Compound, Space group, Case, Theory, Result
polar orthorhombic (Pca21) HfO2 with Ho on 12.5% of the cation sites and compensating vacancies on 3.12% of the O sites, -, "stress-free, one quasi-random Hf28Ho4O62 cell", r²SCAN+rVV10, density 10.192 g/cc; effective frequency of the polar phonons 290 cm-1
Mo, Im-3m, "randomly placed Cu atoms on Mo sites, 12.0 per 100 lattice sites", DFT-PBEsol, density 10.3 g/cc; relative volume difference from the pristine crystal with the same number of sites (uncertain by 0.5 percentage points or more) -2.4 %
cubic NiSi2, Fm-3m, "randomly distributed substitutional Cu on Si sites, 9% of Si sites, equivalent to 5.8 per 100 total lattice sites", DFT-PBEsol, density 5.20 g/cc; relative volume difference from the pristine crystal with the same number of sites (uncertain by 0.5 percentage points or more) -1.4 %
W, Im-3m, "randomly placed Zr atoms on W sites, 12.0 per 100 lattice sites", DFT-PBEsol, density 17.9 g/cc; relative volume difference from the pristine crystal with the same number of sites (uncertain by 0.5 percentage points or more) 3.3 %